First-principles data

r2SCAN+rVV10 gives Ti4SiGeW2C8 (space group Cm, #8) (remark: doubtful: it includes the strain energy of another functional's geometry) a ΔE_mix vs. P3m1 Ti2SiWC4 and P3m1 Ti2GeWC4 of -1.623 meV/atom.